Compound	Case	Theory	Remark	E_a from the adsorbed reactant [eV]	Reverse activation barrier from the separately adsorbed products [eV]
decomposition of CH₃CH₂OH* to CH₂CH₂OH* + H* over Rh(111) in the presence of coadsorbed cyclopentadienyl (Cp) at 1.9 nm⁻²	1.57 nm² of surface per periodic cell	r2SCAN+rVV10//rev-vdW-DF2	the same calculation in rev-vdW-DF2 missed its lab check on clean surfaces' barriers; the slab's lower magnetic state isn't used	0.67	0.79